First-principles data

1. Ga2BN3 (Imm2, orthorhombic), (100)-oriented surface, t_film = 7.4 Å: vdW-DF2 (remark: doubtful: it includes the strain energy of another functional's geometry) surface energy 1.37 J/m²
2. rock-salt ZrN (Fm-3m, cubic), hydrogen substitutional on nitrogen (H_N), 1 out of 16: DFT (PBEsol) substitution energy 2.75 eV
3. zirconium titanium ruthenium nitride Zr2Ti3RuN6 (C2/m, monoclinic), (010)-oriented surface, t_film = 9.2 Å: r2SCAN meta-GGA surface energy 2.54 J/m²
4. Ca4Mn5CuNi2As8 (Fmm2, orthorhombic): r2SCAN meta-GGA mean distance from Mn to its 4 nearest neighbours 2.494 Å
5. FePd9Ag2 intermetallic (P4/mmm, tetragonal), gold substitutional on silver (Au_Ag), 1 out of 4: DFT (PBEsol) density of states within about 0.4 eV of the Fermi level 0.978 states/eV per atom, spin polarisation near the Fermi level -18.90 %, net spin moment of the cell 9.707 μB, largest spin moment on one atom 3.333 μB
6. CoPt4Ni3 (C2/m): r2SCAN+rVV10 density of states within about 0.4 eV of the Fermi level 0.720 states/eV per atom, spin polarisation near the Fermi level -51.72 %, largest spin moment on one atom 2.108 μB
7. NiPdAuZn3 intermetallic (I4/mmm, tetragonal): SevenNet-0 (machine-learned potential) (remark: doubtful: it relaxed to a cell whose proportions differ from the given one's by over 8%) transverse speed of sound in a polycrystal 1.333 km/s, elastic Debye temperature 186.0 K
8. strontium silver tantalum sulfide SrAgTaS4 (P2_1/m, monoclinic): DFT (PBEsol) computed smallest direct gap 2.093 eV